We ran ωB97M-V/SMD//B3LYP-D4 on the aqueous cleavage of the Si-Si bond of Si(SiH3)F2-SiH3 (a cluster model of silicon) by water (3 further explicit waters, in pure water, associative path) (remark: this method missed its lab check) and found that its activation free energy at 25 °C (largest rise from the reactants or any earlier minimum) is 79.3 kJ/mol and its decadic logarithm of the Eyring–Polanyi rate per bond in s⁻¹ at 25 °C in neat water is -1.1.
We ran ωB97M-V/SMD//B3LYP-D4 on the aqueous reaction Si(NH2)F2-N(SiH3)2 + OH⁻ (Si–N scission, SiN_x cluster model) (explicit solvation by 3 further H2O, 1 mol dm⁻³ etchant, associative mechanism as an alternative to the lowest route found) (remark: this method missed its lab check; ωB97M-V's Si-N barriers are far below those from measured etch rates) and found that its activation free energy at 25 °C (largest rise from the reactants or any earlier minimum) is 66.6 kJ/mol.
We ran PBE0-D3(BJ)/SMD//B3LYP-D4 on the aqueous cleavage of the Si-H bond of Si(OSiH3)3-H (a cluster model of silicon's native oxide) by water (3 further explicit waters, in pure water, associative path) (remark: this method missed its lab check) and found that its activation free energy at 25 °C (largest rise from the reactants or any earlier minimum) is 102.8 kJ/mol and its decadic logarithm of the Eyring–Polanyi rate per bond in s⁻¹ at 25 °C in neat water is -5.2.
We ran ωB97M-V/C-PCM//B3LYP-D4 on aqueous-phase silicon–nitrogen bond hydrolysis assisted by H2SO4 in silicon nitride modeled as the SiF3-N(SiH3)2 cluster (explicit solvation by 3 extra waters, 1 molar etchant in preassociated form, associative channel, distinct from the lowest channel identified) (remark: this method missed its lab check; ωB97M-V's Si-N barriers are far below those from measured etch rates) and found that its activation free energy at 25 °C (largest rise from the reactants or any earlier minimum) is 53.9 kJ/mol.
We ran ωB97M-V/SMD//B3LYP-D4 on the aqueous oxidation of the Si-Si bond of Si(OH)-Si under the dimer of a nine-atom cage cut from Si(100) and capped with H (a cluster model of silicon) by peracetic acid (3 extra explicit H2O, [etchant] = 1 M, multistep oxidation pathway) (remark: this method missed its lab check) and found that its activation free energy at 25 °C (largest rise from the reactants or any earlier minimum) is 78.4 kJ/mol, its log10 of the reaction rate per bond in 1/s from the Eyring equation at 25 °C with 1 M etchant is -0.9 and its common logarithm of the per-bond second-order rate constant k_2 in L mol⁻¹ s⁻¹ (Eyring theory, 25 °C, infinite dilution) is -0.9.
When the aqueous cleavage of the Si-H bond of Si(SiH3)(CH3)(OH)-H (a cluster model of silicon with carbon) by F⁻ (with 3 extra explicit water molecules and 1 M etchant, via an associative route) is calculated with PBE0-D3(BJ)/SMD//B3LYP-D4 (remark: this method missed its lab check), the activation free energy at 25 °C (largest rise from the reactants or any earlier minimum) is 80.5 kJ/mol and the log10 of the reaction rate per bond in 1/s from the Eyring equation at 25 °C with 1 M etchant is -1.3.
We ran LC-ωPBE-D3(BJ)/SMD//B3LYP-D4 on the aqueous-phase scission of the Si-C linkage by OH⁻ in the SiF3-CH3 cluster representing an organosilicate low-κ dielectric (with 2 extra explicit water molecules and 1 M etchant, via an associative route) (remark: this method missed its lab check) and found that its activation free energy at 25 °C (largest rise from the reactants or any earlier minimum) is 140.1 kJ/mol and its log10 of the reaction rate per bond in 1/s from the Eyring equation at 25 °C with 1 M etchant is -11.8.
We ran PBE0-D3(BJ)/SMD//B3LYP-D4 on Sn–O bond cleavage in Sn(OH)3-OSn(OH)3 (a cluster model of SnO2) by F⁻ in aqueous solution (3 additional explicit water molecules, 1 M etchant, alternative to the lowest pathway found, incoming group binds to the metal first) (remark: this method missed its lab check; the metal has fewer neighbors than in many solids, so may react far more easily than its film; the metal may hold too few waters; ωB97M-V's barriers on metals are below measured ones; forms with a further bridge, which can be much lower, were left out) and found that its activation free energy at 25 °C (largest rise from the reactants or any earlier minimum) is 45.8 kJ/mol.
We ran ωB97M-V/C-PCM//B3LYP-D4 on the Ge-Ge bond oxidation by aqueous H2O2 in wet etching of germanium (modeled as a GeH(GeH3)2-GeH3 cluster) (oxidation by a one-step mechanism, 1 mol dm⁻³ etchant, 3 explicit water molecules added) (remark: this method missed its lab check; B3LYP-D4 and ωB97M-V disagree, so the saddle may be misplaced; probably too high, as this functional overestimates saddles with a long O-O bond; ωB97M-V's barriers for Ge and SiGe are far above those from measured etch rates) and found that its activation free energy at 25 °C (largest rise from the reactants or any earlier minimum) is 180.0 kJ/mol and its log10 of the reaction rate per bond in 1/s from the Eyring equation at 25 °C with 1 M etchant is -18.7.
When the breaking of the Si-C bond in a cluster model of SiC or SiCO, SiF3-CH2SiH3, by H2O in the aqueous phase (pure water, 3 explicit water molecules added, via the associative pathway) is calculated with ωB97M-V/C-PCM//B3LYP-D4 (remark: this method missed its lab check), the activation free energy at 25 °C (largest rise from the reactants or any earlier minimum) is 157.9 kJ/mol and the decadic logarithm of the Eyring–Polanyi rate per bond in s⁻¹ at 25 °C in neat water is -14.9.
When NH2OH-induced W-O bond rupture in the WO2(OH)-OWO2OH cluster model of WO3 in aqueous media with the reagent's O as the donor atom (with 3 extra explicit water molecules and 1 M etchant, route where the new group first attaches to the metal) is calculated with ωB97M-V/C-PCM//B3LYP-D4 (remark: this method missed its lab check; rough, as its top isn't a saddle; B3LYP-D4 and ωB97M-V disagree, so the saddle may be misplaced; the metal has fewer neighbors than in many solids, so may react far more easily than its film; the metal may hold too few waters; ωB97M-V's barriers on metals are below measured ones; forms with a further bridge, which can be much lower, were left out), the activation free energy at 25 °C (largest rise from the reactants or any earlier minimum) is 103.1 kJ/mol and the log10 of the reaction rate per bond in 1/s from the Eyring equation at 25 °C with 1 M etchant is -5.3.
We ran DLPNO-CCSD(T)/CBS//B3LYP-D4 plus ωB97M-V/SMD solvation on the HF-promoted aqueous hydrolysis of the Si-Si bond of Si(OH)3-SiH3 (Si cluster model) (explicit solvation by 3 further H2O, 1 mol dm⁻³ etchant, associative mechanism as an alternative to the lowest route found) (remark: this method missed its lab check; a structure keeps a stray imaginary mode) and found that its activation free energy at 25 °C (largest rise from the reactants or any earlier minimum) is 125.9 kJ/mol.
We ran PBE0-D3(BJ)/SMD//B3LYP-D4 on the aqueous cleavage of the Ta-N bond of TaO(OH)2-NHTaO(OH)2 (a cluster model of the oxidised surface of a nitride of Ta) by H2O2 (keeping its O-O bond) (3 further explicit waters, etchant at 1 mol/L, a path on which the metal first binds the new group) (remark: this method missed its lab check; rough, as its top isn't a saddle; the metal has fewer neighbors than in many solids, so may react far more easily than its film; the metal may hold too few waters; ωB97M-V's barriers on metals are below measured ones; forms with a further bridge, which can be much lower, were left out) and found that its activation free energy at 25 °C (largest rise from the reactants or any earlier minimum) is 25.8 kJ/mol and its log10 of the reaction rate per bond in 1/s from the Eyring equation at 25 °C with 1 M etchant is 8.3.
When the breaking of the Si-C bond in a cluster model of SiC or SiCO, Si(OH)3-C(SiH3)3, by H2O in the aqueous phase (competing associative path, not the lowest found, 3 extra explicit waters, pure water) is calculated with ωB97M-V/C-PCM//B3LYP-D4 (remark: this method missed its lab check), the activation free energy at 25 °C (largest rise from the reactants or any earlier minimum) is 137.4 kJ/mol.
When the wet-etch reaction in which aqueous F⁻ breaks the Ge-H bond of a GeH(SiH3)F-H cluster modeling SiGe (with 3 extra explicit water molecules and 1 M etchant, via an associative route) is calculated with r2SCAN-D4/SMD//B3LYP-D4 (remark: this method missed its lab check; ωB97M-V's barriers for Ge and SiGe are far above those from measured etch rates), the activation free energy at 25 °C (largest rise from the reactants or any earlier minimum) is 119.2 kJ/mol and the log10 of the reaction rate per bond in 1/s from the Eyring equation at 25 °C with 1 M etchant is -8.1.
We ran LC-ωPBE-D3(BJ)/SMD//B3LYP-D4 on the acid attack by aqueous H3O⁺ on SiF3-OH that hydrolyzes its Si-O bond (with 3 extra explicit water molecules and 1 M etchant, via an associative route) (remark: this method missed its lab check; probably too high, as the hydronium must stay beside the bond) and found that its activation free energy at 25 °C (largest rise from the reactants or any earlier minimum) is 67.3 kJ/mol and its log10 of the reaction rate per bond in 1/s from the Eyring equation at 25 °C with 1 M etchant is 1.0.
We ran PBE0-D3(BJ)/SMD//B3LYP-D4 on the aqueous cleavage of the Si-C bond of Si(OH)3-CH2SiH3 (a cluster model of SiC or SiCO) by acid hydrolysis with H3O⁺ (6 further explicit waters, etchant at 1 mol/L, direct path with no adduct) (remark: this method missed its lab check; probably too high, as the hydronium must stay beside the bond) and found that its activation free energy at 25 °C (largest rise from the reactants or any earlier minimum) is 148.1 kJ/mol and its log10 of the reaction rate per bond in 1/s from the Eyring equation at 25 °C with 1 M etchant is -13.2.
When the aqueous cleavage of the Si-N bond of Si(NHSiH3)2(NH2)-NHSiH3 (a cluster model of silicon nitride) by HF (3 further explicit waters, etchant at 1 mol/L, an alternative to the lowest path found, associative path) is calculated with ωB97M-V/C-PCM//B3LYP-D4 (remark: this method missed its lab check; ωB97M-V's Si-N barriers are far below those from measured etch rates), the activation free energy at 25 °C (largest rise from the reactants or any earlier minimum) is 71.5 kJ/mol.
We ran PBE0-D3(BJ)/SMD//B3LYP-D4 on the aqueous cleavage of the Si-O bond of Si(OH)3-OCH3 (a cluster model of deposited SiO2) by F⁻ (3 further explicit waters, etchant at 1 mol/L, associative path) (remark: this method missed its lab check) and found that its activation free energy at 25 °C (largest rise from the reactants or any earlier minimum) is 68.5 kJ/mol and its log10 of the reaction rate per bond in 1/s from the Eyring equation at 25 °C with 1 M etchant is 0.8.
We ran ωB97M-V/SMD//B3LYP-D4 on the aqueous cleavage of the Si-O bond of Si(CH3)3-OSi(OH)3 (a cluster model of a silylated oxide or low-k film) by H2SO4 (extra explicit H2O: 3, etchant: 1 mol/L, preassociated, pathway: direct, no adduct) (remark: this method missed its lab check) and found that its activation free energy at 25 °C (largest rise from the reactants or any earlier minimum) is 95.0 kJ/mol and its log₁₀(k_TST/s⁻¹) per bond (25 °C, [preassociated etchant] = 1 M) is -3.9.
We ran r2SCAN-D4/SMD//B3LYP-D4 on the aqueous cleavage of the Si-N bond of Si(OSiH3)2(OH)-NHSiH3 (a cluster model of silicon oxynitride) by acid hydrolysis with H3O⁺ (3 further explicit waters, etchant at 1 mol/L, associative path) (remark: this method missed its lab check; ωB97M-V's Si-N barriers are far below those from measured etch rates) and found that its activation free energy at 25 °C (largest rise from the reactants or any earlier minimum) is 49.7 kJ/mol and its log10 of the reaction rate per bond in 1/s from the Eyring equation at 25 °C with 1 M etchant is 4.1.
We ran LC-ωPBE-D3(BJ)/SMD//B3LYP-D4 on the aqueous cleavage of the Si-F bond of SiH3-F by water (3 further explicit waters, in pure water, associative path) (remark: this method missed its lab check) and found that its activation free energy at 25 °C (largest rise from the reactants or any earlier minimum) is 59.4 kJ/mol and its decadic logarithm of the Eyring–Polanyi rate per bond in s⁻¹ at 25 °C in neat water is 2.4.
When the OH⁻-induced splitting of the Ti–O bond in a water-solvated titanium silicate cluster (Ti(OH)3-OSi(OH)3) (3 extra explicit H2O, [etchant] = 1 M, hydrolysis pathway) is calculated with LC-ωPBE-D3(BJ)/SMD//B3LYP-D4 (remark: this method missed its lab check; the vibrations don't confirm a saddle; the metal has fewer neighbors than in many solids, so may react far more easily than its film; the metal may hold too few waters; ωB97M-V's barriers on metals are below measured ones; forms with a further bridge, which can be much lower, were left out), the activation free energy at 25 °C (largest rise from the reactants or any earlier minimum) is 41.2 kJ/mol and the log10 of the reaction rate per bond in 1/s from the Eyring equation at 25 °C with 1 M etchant is 5.6.
When the aqueous oxidation of the Si-Ge bond of Si(GeH3)(OH)2-GeH3 (a cluster model of SiGe) by peracetic acid (3 further explicit waters, etchant at 1 mol/L, multistep oxidation) is calculated with r2SCAN-D4/SMD//B3LYP-D4 (remark: this method missed its lab check; ωB97M-V's barriers for Ge and SiGe are far above those from measured etch rates), the activation free energy at 25 °C (largest rise from the reactants or any earlier minimum) is 55.9 kJ/mol and the log10 of the reaction rate per bond in 1/s from the Eyring equation at 25 °C with 1 M etchant is 3.0.
When Si-O cleavage by aqueous HF/CH3COOH in a Si(OH)2F-OSi(OH)3 cluster representing SiO2 (explicit solvation by 3 extra waters, 1 molar etchant in preassociated form, associative channel) is calculated with ωB97M-V/C-PCM//B3LYP-D4 (remark: this method missed its lab check), the activation free energy at 25 °C (largest rise from the reactants or any earlier minimum) is 38.6 kJ/mol and the log₁₀(k_TST/s⁻¹) per bond (25 °C, [preassociated etchant] = 1 M) is 6.0.
When the aqueous cleavage of the Si-O bond of Si(OSiH3)2F-OSiH3 (a cluster model of SiO2) by water (helped by F⁻) (3 further explicit waters, etchant at 1 mol/L, associative path) is calculated with PBE0-D3(BJ)/SMD//B3LYP-D4 (remark: this method missed its lab check), the activation free energy at 25 °C (largest rise from the reactants or any earlier minimum) is 53.2 kJ/mol and the log10 of the reaction rate per bond in 1/s from the Eyring equation at 25 °C with 1 M etchant is 3.5.
We ran LC-ωPBE-D3(BJ)/SMD//B3LYP-D4 on aqueous-phase Si–H bond scission by H2O with HF assistance in the Si model cluster Si(SiH3)3-H (3 additional explicit water molecules, 1 M etchant, direct pathway without an adduct, not the lowest path found) (remark: this method missed its lab check) and found that its activation free energy at 25 °C (largest rise from the reactants or any earlier minimum) is 147.0 kJ/mol.
When Si–O bond cleavage in SiF3-OSi(OSiH3)3 (a cluster model of SiO2) by H3PO4 in aqueous solution (explicit solvation by 3 further H2O, 1 mol dm⁻³ etchant, associative mechanism as an alternative to the lowest route found) is calculated with PBE0-D3(BJ)/SMD//B3LYP-D4 (remark: this method missed its lab check), the activation free energy at 25 °C (largest rise from the reactants or any earlier minimum) is 54.8 kJ/mol.
We ran r2SCAN-D4/SMD//B3LYP-D4 on H3O⁺-assisted Si–O bond cleavage by HF in the low-k organosilicate cluster model Si(CH3)2(OH)-OH in aqueous solution (extra explicit H2O: 3, etchant: 1 mol/L, preassociated, pathway: direct, no adduct) (remark: this method missed its lab check) and found that its activation free energy at 25 °C (largest rise from the reactants or any earlier minimum) is 56.4 kJ/mol and its log₁₀(k_TST/s⁻¹) per bond (25 °C, [preassociated etchant] = 1 M) is 2.9.
We ran LC-ωPBE-D3(BJ)/SMD//B3LYP-D4 on the In–P bond-breaking reaction of the InP model cluster In(OH)2(H2O)-PH2 with AcOH in water (with 3 extra explicit water molecules and 1 M etchant, route where the new group first attaches to the metal) (remark: this method missed its lab check; the metal has fewer neighbors than in many solids, so may react far more easily than its film; the metal may hold too few waters; ωB97M-V's barriers on metals are below measured ones) and found that its activation free energy at 25 °C (largest rise from the reactants or any earlier minimum) is 84.9 kJ/mol and its log10 of the reaction rate per bond in 1/s from the Eyring equation at 25 °C with 1 M etchant is -2.1.
We ran PBE0-D3(BJ)/SMD//B3LYP-D4 on the aqueous oxidation of the Si-Si bond of Si(SiH3)(PH2)(OH)-SiH3 (a cluster model of silicon with phosphorus) by HO2⁻ (3 further explicit waters, etchant at 1 mol/L, multistep oxidation) (remark: this method missed its lab check) and found that its activation free energy at 25 °C (largest rise from the reactants or any earlier minimum) is 43.8 kJ/mol and its log10 of the reaction rate per bond in 1/s from the Eyring equation at 25 °C with 1 M etchant is 5.1.
When the aqueous cleavage of the Si-C bond of Si(OH)3-CH2SiH3 (a cluster model of SiC or SiCO) by HF with H3O⁺ (3 further explicit waters, etchant at 1 mol/L, its parts already together, dissociative path) is calculated with ωB97M-V/C-PCM//B3LYP-D4 (remark: this method missed its lab check), the activation free energy at 25 °C (largest rise from the reactants or any earlier minimum) is 151.6 kJ/mol and the log₁₀(k_TST/s⁻¹) per bond (25 °C, [preassociated etchant] = 1 M) is -13.8.